Formula	Space group	System	Functional	Remark	Result
Pca2_1 ZrO2 (010) slab in vacuum (8 cation layers)	-	polar axis along c, 2 O per surface replaced by 2 F each, per 27 Å² cell	r²SCAN+rVV10	not checked against measurements	tensile surface stress along the 5.08 Å in-plane lattice vector (compression negative) 0.95 N/m; surface stress perpendicular to the 5.08 Å cell edge (tensile positive) 1.90 N/m; magnitude of the shear component of the surface stress along the 5.08 Å axis 0.00 N/m
amorphous Si3N4 with 4.3 NH2 and 4.3 NH per nm²	-	reaction N-H* + SiH3Cl → N-SiH2Cl* + H2, 1.16 nm² cell	r²SCAN+rVV10	not checked against measurements; its edge-sharing tetrahedra may be unusually reactive; one patch of a glass that a learned potential made; other bonds change too; the slab has a lower form	E(adsorbed products) − E(separated reactants) -1.16 eV; reaction energy from the separated reactants to the separated products -1.07 eV; energy required to desorb the gaseous product 0.09 eV
cubic aluminum	Fm-3m	P randomly substituted for Al, concentration of 12.0 per 100 host sites	PBEsol	-	ρ 2.82 g/cc; volume dilatation referred to a perfect lattice of as many sites (uncertain by no less than 0.5 percentage points) -0.3 %
clean Cu(111)	-	trimethylaluminium adsorbed on a full inhibitor layer of butanethiol (bound by BuSH → C4H9S* + ½ H2; 6.1 per nm²), 1.48 nm² surface unit cell, gas-phase pressure of 10 Pa	transition-state theory on rev-vdW-DF2//r²SCAN+rVV10	not checked against measurements; with estimated vibrations	log10 θ_mol,eq (fractional, non-reactive) at 250 °C -9.6
clean Co(0001)	-	reaction [C2H5O]* + Ru(EtCp)2 → EtCp* + [C2H5O]Ru(EtCp) (Ru(EtCp)2 = bis(ethylcyclopentadienyl)ruthenium) at a full inhibitor layer of ethanol (bound by EtOH → C2H5O* + ½ H2; 5.4 per nm²), less one molecule per cell,, 1.47 nm² surface unit cell, gas-phase pressure of 10 Pa	transition-state theory on optB88-vdW//r²SCAN+rVV10	not checked against measurements; a lower path may exist; from a constrained structure, not a true saddle; the final products' energy is unknown; the reference layer relaxed to a lower form; with estimated vibrations	log10(net TOF / s⁻¹) at 150 °C, without competing reactions -37.8; log10(net TOF / s⁻¹) at 250 °C, without competing reactions -30.8; log10(net TOF / s⁻¹) at 350 °C, without competing reactions -26.1
Si at 7.9 atoms per nm² sandwiched by CsCl-type RuAl(110) on either side	-	stack given from the bottom upwards, close-packed rows aligned	PBEsol	the same calculation in r2SCAN missed its lab check; an idealized interface; the parted faces rebuild	work of separation W_sep at the weakest plane 4.33 J/m²
low-density a-InGaZnO4 (ρ = 5.24 g/cm³)	-	O atom (of a hydroxyl; neighbours Ga at 1.89 Å (which has 4 O), Zn at 2.02 Å (4 O); H at 0.973 Å; 0.97 Å from the defect) at interstitial H (charge +1; as a hydroxyl; nearest metals Ga at 2.4 Å, Zn at 2.5 Å, Ga at 2.7 Å, Ga at 3.4 Å and Zn at 3.5 Å)	HSE06 on r²SCAN geometries	such values missed their lab check; a learned potential made the glass	¹⁷O quadrupolar coupling constant C_Q -6.74 MHz; quadrupolar asymmetry 0.70
antipolar orthorhombic Hf0.5Zr0.5O2 (space group Pbca) in which lanthanum and gallium substitute for 3.12% and 3.12% of the cations, respectively, and 1.56% of the oxygen sites are left empty to compensate	-	relaxed lattice parameters and positions (zero stress), one Hf15Zr15LaGaO63 SQS, no configurational averaging	r²SCAN+rVV10	not checked against measurements	ΔE vs. Pca2_1 -18.0 meV per formula unit
amorphous multicomponent oxide with In, Ga and Zn cations in a mole ratio of 2:1:1	-	In atom (bonded to 6 O; 2.99 Å from the defect) at an O vacancy holding two H (charge +2; as one H on metal and a hydroxyl; the missing O was bonded to 1 In, 1 Ga and 2 Zn; nearest metals In at 1.8 Å, Zn at 2.0 Å, Zn at 2.2 Å, Ga at 2.4 Å and Zn at 3.6 Å)	LAK on r²SCAN geometries	such values missed their lab check, which had only other elements; a learned potential made the glass	QCC C_Q for In-115 143 MHz
wurtzite GaN with Dy on 33.3% of the cation sites	-	stress-free, one quasi-random Ga32Dy16N48 cell	r²SCAN+rVV10	not checked against measurements	a-axis length 3.394 Å; lattice constant c 5.316 Å
gaseous Zn(NHMe)	-	name: (methylamido)zinc	PBE0-D3(BJ)//ωB97X-D3(BJ)	not checked against measurements; a ground state's spin is unsure; the ion is at best metastable	IP_ad 7.63 eV
gas-phase DEA pathway from Al(SiH3)Cl to the fragment anion SiH3⁻ and its neutral counterpart AlCl	-	-	B2GP-PLYP-D3(BJ)//ωB97X-D3(BJ)	not checked against measurements	Eth (thermochemical, 0 K) -0.21 eV